crystal  system  theory  remark  result
bare ZnO(10-10) in the wurtzite structure  ordered monolayer of the sulfonic acid C6H6O3S (R-SO3H → RSO3* + H*, R = phenyl, H* on a surface anion), 2.39 molecules per square nanometre, with 2 in the computational cell  rev-vdW-DF2  this kind of calculation missed its lab check; such changes were mostly too negative  work function shift relative to the uncoated surface, from the vacuum potential step in the absence of band bending -0.68 eV
Ni(111) (clean surface)  ordered monolayer of C6H6O (R-OH → RO* + ½ H2, R = phenyl), 3.21 molecules per square nanometre, with 1 in the computational cell  optB88-vdW on rev-vdW-DF2 geometries  this kind of calculation missed its lab check; such changes were mostly too negative; noisy by about 0.05 eV  work function shift ΔΦ on coating -1.44 eV
Al(111) (clean surface)  ordered monolayer of the thiol C11H24OS (R-SH → RS* + ½ H2, R = 11-hydroxyundecyl), 3.63 molecules per square nanometre, with 1 in the computational cell  optB88-vdW on rev-vdW-DF2 geometries  this kind of calculation missed its lab check; such changes were mostly too negative; noisy by about 0.05 eV; a thicker slab binds a little more weakly  work function shift ΔΦ on coating -1.23 eV
bare tetragonal SrTiO3(001), SrO-ended  ordered monolayer of the sulfonic acid C18H38O3S (R-SO3H → RSO3* + H*, R = octadecyl, H* on a surface anion), 3.3 molecules per square nanometre, with 1 in the computational cell  r2SCAN+rVV10 on rev-vdW-DF2 geometries  this kind of calculation missed its lab check; such changes were mostly too negative  work function shift relative to the uncoated surface, from the vacuum potential step in the absence of band bending 1.34 eV
hydroxylated rutile SnO2(110), with 4.7 terminal OH and 4.7 bridging OH per nm²  ordered monolayer of the aminosilane C8H21NSi (O-H* + R-SiMe2(NMe2) → O-SiMe2R* + HNMe2, R = butyl), 2.33 molecules per square nanometre, with 1 in the computational cell  rev-vdW-DF2  this kind of calculation missed its lab check; sensitive to the slab's thickness; such changes were mostly too negative  work function shift relative to the uncoated surface, from the vacuum potential step in the absence of band bending -0.18 eV
Ti(0001) (clean surface)  ordered monolayer of the thiol C4H10S (R-SH → RS* + ½ H2, R = butyl), 4.49 molecules per square nanometre, with 1 in the computational cell  BEEF-vdW on rev-vdW-DF2 geometries  this kind of calculation missed its lab check; r2SCAN+rVV10's magnetism here may be an artefact; such changes were mostly too negative; without spin, though the layer may be magnetic  work function shift ΔΦ on coating -1.83 eV
Pt(111) (clean surface)  ordered monolayer of the sulfonic acid C6H6O3S (R-SO3H → RSO3* + ½ H2, R = phenyl), 4.28 molecules per square nanometre, with 2 in the computational cell  rev-vdW-DF2  this kind of calculation missed its lab check; such changes were mostly too negative; includes a rearrangement of the surface  work function shift ΔΦ on coating -2.85 eV
clean β-Ga2O3(010)  ordered monolayer of C6H6O (R-OH → RO* + H*, R = phenyl, H* on a surface anion), 4.37 molecules per square nanometre, with 3 in the computational cell  optB88-vdW on rev-vdW-DF2 geometries  this kind of calculation missed its lab check; such changes were mostly too negative  work function shift relative to the uncoated surface, from the vacuum potential step in the absence of band bending -0.90 eV